Calculated properties

With transition-state theory on rev-vdW-DF2//r2SCAN+rVV10, we obtain for the reaction Ru(EtCp)2 → Ru(EtCp)* + EtCp* (Ru(EtCp)2 = bis(ethylcyclopentadienyl)ruthenium) at a full inhibitor layer of aniline (bound by aniline + OH* → C6H6N* + H2O; 4.9 per nm²) on hydroxylated wurtzite ZnO(0001), with 5.6 bridging OH per nm² (1.44 nm² cell, gas at 10 Pa) (remark: not checked against measurements; from a constrained structure, not a true saddle; the final products' energy is unknown; the polar slab has an unscreened field; with estimated vibrations) a log10 of the site-normalized net reaction rate in s⁻¹ at 150 °C, with competing channels neglected of -107.5, a log10 of the site-normalized net reaction rate in s⁻¹ at 250 °C, with competing channels neglected of -87.1 and a log10 of the site-normalized net reaction rate in s⁻¹ at 350 °C, with competing channels neglected of -73.2.
With transition-state theory on HSE06-D3(BJ)//r2SCAN+rVV10, we obtain for the reaction O-[C10H23Si]* + MoO2Cl2 → O-MoOCl2(O[C10H23Si])* at a full inhibitor layer of (dimethylamino)dimethyl(octyl)silane (bound by SiMe2(nOct)(NMe2) + H* → SiC10H23* + C2H7N; 2.8 per nm²), less one molecule per cell, on amorphous SiO2 with 4.1 OH per nm² (1.45 nm² cell, gas at 10 Pa) (remark: not checked against measurements; one patch of a glass that a learned potential made; the product can fall back, so it assumes a further step that takes 1 s; the reference layer relaxed to a lower form; the slab has a lower form; with estimated vibrations) a log10 of the site-normalized net reaction rate in s⁻¹ at 250 °C, with competing channels neglected of -12.2, a log10 of the site-normalized net reaction rate in s⁻¹ at 400 °C, with competing channels neglected of -11.5 and a log10 of the site-normalized net reaction rate in s⁻¹ at 550 °C, with competing channels neglected of -12.0.
Calculations on the reaction MoO2(acac)2 → C10H13MoO6* + H* (by C-H scission; MoO2(acac)2 = bis(acetylacetonato)dioxomolybdenum) at a full inhibitor layer of acetic acid (bound by AcOH → C2H3O2* + ½ H2; 7.4 per nm²), less one molecule per cell, on clean W(110) (1.48 nm² periodic slab, gas held at 10 Pa) with transition-state theory on rev-vdW-DF2//r2SCAN+rVV10 (remark: not checked against measurements; a product has no bond to the surface, and might desorb; assumes that the H is carried off; with estimated vibrations) yield a log10 of the site-normalized net reaction rate in s⁻¹ at 150 °C, with competing channels neglected of -17.0, a log10 of the site-normalized net reaction rate in s⁻¹ at 250 °C, with competing channels neglected of -15.0 and a log10 of the site-normalized net reaction rate in s⁻¹ at 350 °C, with competing channels neglected of -13.5.
Calculations on the reaction [C2H3O2]* + MoO2Cl2 → Cl* + [C2H3O2]MoO2Cl* at a full inhibitor layer of acetic acid (bound by AcOH → C2H3O2* + ½ H2; 5.2 per nm²) on bare cubic TaN(100), distorted (1.54 nm² cell, gas at 10 Pa) with transition-state theory on rev-vdW-DF2//r2SCAN+rVV10 (remark: not checked against measurements; an unconfirmed saddle; in the adsorbed product the ligand only bridges to the surface; its electronic state is in doubt; the adsorbed precursor is ionized, so this holds only at about one per cell; the ideal slab's distortion is peculiar to this cell; the product can fall back, so it assumes a further step that takes 1 s; with estimated vibrations) yield a log10 of the site-normalized net reaction rate in s⁻¹ at 250 °C, with competing channels neglected of -12.1, a log10 of the site-normalized net reaction rate in s⁻¹ at 400 °C, with competing channels neglected of -12.8 and a log10 of the site-normalized net reaction rate in s⁻¹ at 550 °C, with competing channels neglected of -13.1.
With transition-state theory on optB88-vdW//r2SCAN+rVV10, we obtain for the reaction Ru(acac)(CO)2* + H2 → RuH(CO)2* + Hacac on amorphous Al2O3 with 7.2 OH per nm², carrying the product of O-H* + Ru(acac)2(CO)2 → O-Ru(acac)(CO)2* + Hacac (2.22 nm² cell, gas at 10 Pa) (remark: not checked against measurements; one patch of a glass that a learned potential made; the slab has a lower form) a log10 of the site-normalized net reaction rate in s⁻¹ at 150 °C, with competing channels neglected of -2.4, a log10 of the site-normalized net reaction rate in s⁻¹ at 250 °C, with competing channels neglected of -1.5, a log10 of the site-normalized net reaction rate in s⁻¹ at 350 °C, with competing channels neglected of -0.9 and a log10 of the site-normalized net reaction rate in s⁻¹ at 450 °C, with competing channels neglected of -0.4.
Calculations on the reaction MoCl5 → MoCl4* + Cl* at a full inhibitor layer of benzenethiol (bound by PhSH → C6H5S* + ½ H2; 2.8 per nm²) on clean TiN(100) surface (1.78 nm² periodic slab, gas held at 10 Pa) with transition-state theory on optB88-vdW//r2SCAN+rVV10 (remark: not checked against measurements; a lower path may exist; from a constrained structure, not a true saddle; the inhibitors move aside, over an unknown barrier; the rate leaves out the wait in a deeper state, so may be far too fast; the top may be a constrained point on the way into the layer; with estimated vibrations) yield a log10 of the site-normalized net reaction rate in s⁻¹ at 250 °C, with competing channels neglected of -5.5, a log10 of the site-normalized net reaction rate in s⁻¹ at 400 °C, with competing channels neglected of -1.1 and a log10 of the site-normalized net reaction rate in s⁻¹ at 550 °C, with competing channels neglected of 0.3.
With transition-state theory on ωB97M-V//r2SCAN+rVV10, we obtain for the reaction O-H* + Hf(NEtMe)4 → O-Hf(NEtMe)3* + HNEtMe (Hf(NEtMe)4 = tetrakis(ethylmethylamido)hafnium) on hydroxylated monoclinic HfO2(-111), with 2.3 terminal OH and 2.3 bridging OH per nm² (1.31 nm² cell, gas at 10 Pa) (remark: r2SCAN+rVV10 missed its lab check on sticking probabilities) a log10 of the site-normalized net reaction rate in s⁻¹ at 150 °C, with competing channels neglected of 4.1, a log10 of the site-normalized net reaction rate in s⁻¹ at 250 °C, with competing channels neglected of 4.1, a log10 of the site-normalized net reaction rate in s⁻¹ at 350 °C, with competing channels neglected of 4.0 and a log10 of the site-normalized net reaction rate in s⁻¹ at 450 °C, with competing channels neglected of 4.0.
Calculations on the reaction Si-H* + MoCl5 → Si-Cl* + MoHCl4 at a full inhibitor layer of butanethiol (bound by BuSH + NH2* → C4H9S* + NH3; 3.4 per nm²), less one molecule per cell, on dimerized Si(100)-(2×1) slab bearing one NH2 per dimer along one side of the row and one H per dimer along the other (1.18 nm² periodic slab, gas held at 10 Pa) with transition-state theory on r2SCAN+rVV10 (remark: not checked against measurements; an electron may have moved between the precursor and the surface; with estimated vibrations) yield a log10 of the site-normalized net reaction rate in s⁻¹ at 250 °C, with competing channels neglected of 0.9, a log10 of the site-normalized net reaction rate in s⁻¹ at 400 °C, with competing channels neglected of 0.6 and a log10 of the site-normalized net reaction rate in s⁻¹ at 550 °C, with competing channels neglected of 0.4.
Calculations on the reaction MoCl5 → MoCl4* + Cl* at a full inhibitor layer of butanethiol (bound by BuSH → C4H9S* + ½ H2; 7.0 per nm²) on bare Rh(111) (0.99 nm² cell, gas at 10 Pa) with transition-state theory on rev-vdW-DF2//r2SCAN+rVV10 (remark: not checked against measurements; a structure isn't fully relaxed; a surface atom is drawn up, over an unknown barrier; from a constrained structure, not a true saddle; its electronic state is in doubt; r2SCAN+rVV10's magnetism here may be an artefact; the adsorbed precursor is ionized, so this holds only at about one per cell; the final products' energy is unknown; with estimated vibrations) yield a log10 of the site-normalized net reaction rate in s⁻¹ at 250 °C, with competing channels neglected of -41.0, a log10 of the site-normalized net reaction rate in s⁻¹ at 400 °C, with competing channels neglected of -32.1 and a log10 of the site-normalized net reaction rate in s⁻¹ at 550 °C, with competing channels neglected of -26.5.
With transition-state theory on optB88-vdW//r2SCAN+rVV10, we obtain for the reaction Ru(tmm)(CO)3 → C7H5O3Ru* + H* (by C-H scission; Ru(tmm)(CO)3 = tricarbonyl(trimethylenemethane)ruthenium) at a full inhibitor layer of octylphosphonic acid (bound by OctPO3H2 → PC8H18O3* + ½ H2; 5.7 per nm²), less one molecule per cell, on bare Ru(0001) (1.57 nm² cell, gas at 10 Pa) (remark: not checked against measurements; from a constrained structure, not a true saddle; the final products' energy is unknown; the reference layer relaxed to a lower form; with estimated vibrations) a log10 of the site-normalized net reaction rate in s⁻¹ at 150 °C, with competing channels neglected of -37.0, a log10 of the site-normalized net reaction rate in s⁻¹ at 250 °C, with competing channels neglected of -30.1 and a log10 of the site-normalized net reaction rate in s⁻¹ at 350 °C, with competing channels neglected of -25.5.
With transition-state theory on HSE06-D3(BJ)//r2SCAN+rVV10, we obtain for the reaction N-H* + HfCp(NMe2)3 → N-Hf(C5H5)(NMe2)2* + HNMe2 (HfCp(NMe2)3 = (cyclopentadienyl)tris(dimethylamido)hafnium) at a full inhibitor layer of octylphosphonic acid (bound by OctPO3H2 + NH2* → PC8H18O3* + NH3; 4.3 per nm²) on amorphous Si3N4 surface with 4.3 NH2 nm⁻² and 4.3 NH nm⁻² (1.16 nm² periodic slab, gas held at 10 Pa) (remark: not checked against measurements; from a constrained structure, not a true saddle; its edge-sharing tetrahedra may be unusually reactive; one patch of a glass that a learned potential made; other bonds change too; the final products' energy is unknown; the slab has a lower form; with estimated vibrations) a log10 of the site-normalized net reaction rate in s⁻¹ at 150 °C, with competing channels neglected of -173.1, a log10 of the site-normalized net reaction rate in s⁻¹ at 250 °C, with competing channels neglected of -140.9 and a log10 of the site-normalized net reaction rate in s⁻¹ at 350 °C, with competing channels neglected of -118.9.
With transition-state theory on ωB97M-V//r2SCAN+rVV10, we obtain for the reaction Ru(C6H6)* + H2 → Ru(H2)* + C6H6 (with the co-reactant's H-H bond parted) on hydroxylated monoclinic ZrO2(-111), with 4.5 bridging OH per nm², carrying the product of Ru(C6H6)(chd) → Ru(C6H6)* + chd (1.33 nm² periodic slab, gas held at 10 Pa) (remark: not checked against measurements; a lower path may exist; the adsorbed product is no minimum) a log10 of the site-normalized net reaction rate in s⁻¹ at 150 °C, with competing channels neglected of -9.7, a log10 of the site-normalized net reaction rate in s⁻¹ at 250 °C, with competing channels neglected of -6.6, a log10 of the site-normalized net reaction rate in s⁻¹ at 350 °C, with competing channels neglected of -4.6 and a log10 of the site-normalized net reaction rate in s⁻¹ at 450 °C, with competing channels neglected of -3.2.
Calculations on the reaction Hf(OiPr)4 → C12H27HfO4* + H* (by C-H scission; Hf(OiPr)4 = tetraisopropoxohafnium) at a full inhibitor layer of butanethiol (bound by BuSH → C4H9S* + ½ H2; 6.1 per nm²), less one molecule per cell, on clean Cu(111) (1.48 nm² periodic slab, gas held at 10 Pa) with transition-state theory on rev-vdW-DF2//r2SCAN+rVV10 (remark: not checked against measurements; a surface atom is drawn up, over an unknown barrier; an unconfirmed saddle; assumes that the H is carried off; with estimated vibrations) yield a log10 of the site-normalized net reaction rate in s⁻¹ at 150 °C, with competing channels neglected of -16.5, a log10 of the site-normalized net reaction rate in s⁻¹ at 250 °C, with competing channels neglected of -14.0 and a log10 of the site-normalized net reaction rate in s⁻¹ at 350 °C, with competing channels neglected of -12.3.
With transition-state theory on ωB97M-V//r2SCAN+rVV10, we obtain for the reaction O-H* + SiMe3(NMe2) → O-SiMe3* + HNMe2 (SiMe3(NMe2) = (dimethylamino)trimethylsilane) on amorphous Ta2O5 surface with an OH density of 4.7 nm⁻² (1.27 nm² periodic slab, gas held at 10 Pa) (remark: r2SCAN+rVV10 missed its lab check on sticking probabilities; a lower path may exist; one patch of a glass that a learned potential made; the slab has a lower form) a log10 of the site-normalized net reaction rate in s⁻¹ at 150 °C, with competing channels neglected of 3.7, a log10 of the site-normalized net reaction rate in s⁻¹ at 250 °C, with competing channels neglected of 2.9, a log10 of the site-normalized net reaction rate in s⁻¹ at 350 °C, with competing channels neglected of 1.9 and a log10 of the site-normalized net reaction rate in s⁻¹ at 450 °C, with competing channels neglected of 1.3.
Calculations on the reaction O-H* + RuCp2 → O-Ru(C5H5)* + CpH (RuCp2 = bis(cyclopentadienyl)ruthenium) on a-Si2N2O surface with 1.7 NH2 nm⁻², 3.4 OH nm⁻² and 3.4 NH nm⁻² (1.18 nm² periodic slab, gas held at 10 Pa) with transition-state theory on r2SCAN+rVV10 (remark: this method missed its lab check on sticking probabilities; its edge-sharing tetrahedra may be unusually reactive; one patch of a glass that a learned potential made; the product can fall back, so it assumes a further step that takes 1 s; the slab has a lower form) yield a log10 of the site-normalized net reaction rate in s⁻¹ at 150 °C, with competing channels neglected of -21.5, a log10 of the site-normalized net reaction rate in s⁻¹ at 250 °C, with competing channels neglected of -16.8, a log10 of the site-normalized net reaction rate in s⁻¹ at 350 °C, with competing channels neglected of -13.3 and a log10 of the site-normalized net reaction rate in s⁻¹ at 450 °C, with competing channels neglected of -10.9.
Calculations on the reaction O-H* + HfCp2Cl2 → O-Hf(C5H5)2Cl* + HCl (HfCp2Cl2 = dichlorobis(cyclopentadienyl)hafnium) on amorphous RuO2 film on Ru(0001) bearing 3.8 OH/nm² (model of the native oxide on Ru) (1.57 nm² periodic slab, gas held at 10 Pa) with transition-state theory on rev-vdW-DF2//r2SCAN+rVV10 (remark: this method missed its lab check on sticking probabilities; a lower path may exist; includes a rearrangement of the surface; its electronic state is in doubt; one patch of a glass that a learned potential made) yield a log10 of the site-normalized net reaction rate in s⁻¹ at 150 °C, with competing channels neglected of 4.1, a log10 of the site-normalized net reaction rate in s⁻¹ at 250 °C, with competing channels neglected of 3.8, a log10 of the site-normalized net reaction rate in s⁻¹ at 350 °C, with competing channels neglected of 3.2 and a log10 of the site-normalized net reaction rate in s⁻¹ at 450 °C, with competing channels neglected of 2.7.
Calculations on the reaction Ru(cymene)* + H2 → RuH(cymene)* + H* (with that H on an atom that held the fragment) on amorphous MoO3 with 4.1 OH per nm² (a model of molybdenum's native oxide), carrying the product of Ru(cymene)(chd) → Ru(cymene)* + chd (1.46 nm² periodic slab, gas held at 10 Pa) with transition-state theory on r2SCAN+rVV10 (remark: not checked against measurements; a lower path may exist; from a constrained structure, not a true saddle; includes a rearrangement of the surface; one patch of a glass that a learned potential made; the precursor's own reaction is doubtful; the product can fall back, so it assumes a further step that takes 1 s; with estimated vibrations) yield a log10 of the site-normalized net reaction rate in s⁻¹ at 150 °C, with competing channels neglected of -8.4, a log10 of the site-normalized net reaction rate in s⁻¹ at 250 °C, with competing channels neglected of -8.8, a log10 of the site-normalized net reaction rate in s⁻¹ at 350 °C, with competing channels neglected of -9.0 and a log10 of the site-normalized net reaction rate in s⁻¹ at 450 °C, with competing channels neglected of -9.1.
With transition-state theory on r2SCAN+rVV10, we obtain for the reaction MoO2Cl2 → MoOCl2* + O* at a full inhibitor layer of aniline (bound by aniline → C6H6N* + H*; 2.7 per nm²) on bare NiSi(010), in the setting Pnma, whose b is the shortest axis (1.13 nm² cell, gas at 10 Pa) (remark: not checked against measurements; the product can fall back, so it assumes a further step that takes 1 s; the slab has a lower form; with estimated vibrations) a log10 of the site-normalized net reaction rate in s⁻¹ at 250 °C, with competing channels neglected of -9.6, a log10 of the site-normalized net reaction rate in s⁻¹ at 400 °C, with competing channels neglected of -7.5 and a log10 of the site-normalized net reaction rate in s⁻¹ at 550 °C, with competing channels neglected of -6.1.
Calculations on the reaction Hf(NMe2)4 → Hf(NMe2)3* + NMe2* (Hf(NMe2)4 = tetrakis(dimethylamido)hafnium) at a full inhibitor layer of butanethiol (bound by BuSH → C4H9S* + ½ H2; 6.5 per nm²) on clean NiAl(110) surface (0.92 nm² periodic slab, gas held at 10 Pa) with transition-state theory on optB88-vdW//r2SCAN+rVV10 (remark: not checked against measurements; a product has no bond to the surface, and might desorb; a surface atom is drawn up, over an unknown barrier; an inhibitor lifts off the surface, over an unknown barrier; an unconfirmed saddle; crowded by its periodic images; includes a rearrangement of the surface; the product can fall back, so it assumes a further step that takes 1 s; with estimated vibrations) yield a log10 of the site-normalized net reaction rate in s⁻¹ at 150 °C, with competing channels neglected of -27.1, a log10 of the site-normalized net reaction rate in s⁻¹ at 250 °C, with competing channels neglected of -25.7 and a log10 of the site-normalized net reaction rate in s⁻¹ at 350 °C, with competing channels neglected of -24.7.
Calculations on the reaction Ge-H* + SiCl4 → Ge-Cl* + SiHCl3 on hydrogen-passivated Si0.5Ge0.5(100)-(2×1) surface with a single H on every dimer atom (1.22 nm² periodic slab, gas held at 10 Pa) with transition-state theory on HSE06-D3(BJ)//r2SCAN+rVV10 (remark: r2SCAN+rVV10 missed its lab check on sticking probabilities; one random arrangement of the alloy) yield a log10 of the site-normalized net reaction rate in s⁻¹ at 150 °C, with competing channels neglected of -12.3, a log10 of the site-normalized net reaction rate in s⁻¹ at 250 °C, with competing channels neglected of -9.9, a log10 of the site-normalized net reaction rate in s⁻¹ at 350 °C, with competing channels neglected of -8.2 and a log10 of the site-normalized net reaction rate in s⁻¹ at 450 °C, with competing channels neglected of -7.0.
Calculations on the reaction SiMe3(NMe2) → C5H14NSi* + H* (by C-H scission; SiMe3(NMe2) = (dimethylamino)trimethylsilane) on clean Ta(110) (1.23 nm² periodic slab, gas held at 10 Pa) with transition-state theory on r2SCAN+rVV10 (remark: this method missed its lab check on sticking probabilities) yield a log10 of the site-normalized net reaction rate in s⁻¹ at 150 °C, with competing channels neglected of 4.4, a log10 of the site-normalized net reaction rate in s⁻¹ at 250 °C, with competing channels neglected of 4.3, a log10 of the site-normalized net reaction rate in s⁻¹ at 350 °C, with competing channels neglected of 4.2 and a log10 of the site-normalized net reaction rate in s⁻¹ at 450 °C, with competing channels neglected of 3.8.